DD-r²SCAN predicts that the tin–platinum complex (Sn(Si)–Pt(Si)) in diamond cubic Si (Fd-3m, no. 227) (μ_tot(q = +1) = 1 μB, μ_tot(q = 0) = 0 μB) (remark: the spin is unsure) has an offset ΔQ of the potential energy curve minima for charge states +1 and 0 of 2.33 amu^½ Å and a maximum ionic displacement between the +1 and 0 charge states of 0.11 Å.